monoclinic Ba₆K₃SbP₂O₃ [C2/m] / r²SCAN / hole effective mass (harmonic mean over directions) 0.243 mₑ
rhombohedral Al₃InPSb₃ [R3m] / v2-sregTM / hole effective mass (harmonic mean over directions) 0.199 mₑ
rhombohedral ZnSrO₂ [R-3m], under biaxial strain of +2% in the (10-10) plane / PBEsol / hole effective mass (harmonic mean over directions) 1.346 mₑ / strain energy per atom 6.072 meV atom⁻¹ / average in-plane stress (tensile positive) 2.687 GPa
cubic NbCu₃S₄ [P-43m], lattice parameters set to Cu₃VS₄ values / PBEsol / hole effective mass (harmonic mean over directions) 0.710 mₑ
C8H16N2O8S2 [P-1] / rVV10 (remark: doubtful) / hole effective mass (harmonic mean over directions) 8.605 mₑ
triclinic C₂₂H₃₂Se₄ [P-1], lattice parameters set to C₂₂H₃₂S₄ values / PBEsol+D3(BJ) / hole effective mass (harmonic mean over directions) 1.287 mₑ
trigonal Mo₂CsScO₈ [P-3m1] / HSE06 (remark: doubtful) / hole effective mass (harmonic mean over directions) 3.388 mₑ
rhombohedral Bi₂SeTe₂ [R3m] / rev-vdW-DF2 (remark: doubtful: the gap is so narrow that the bands may be inverted) / hole effective mass (harmonic mean over directions) 0.114 mₑ